Simulation summary

the transition state of the gas-phase ligand exchange ReF6 + AlH(CH3)2 → ReHF5 + Al(CH3)2F, doublet path, step 2 of 2
functional: ωB97X-D3(BJ)
Re-F distance (bond that the reaction breaks): 2.20 Å
Re-F Mayer bond order (bond that the reaction breaks): 0.31
Al-H distance (bond that the reaction breaks): 2.13 Å
Al-H Mayer bond order (bond that the reaction breaks): 0.10
Re-H distance (bond that the reaction forms): 1.65 Å
Re-H Mayer bond order (bond that the reaction forms): 0.84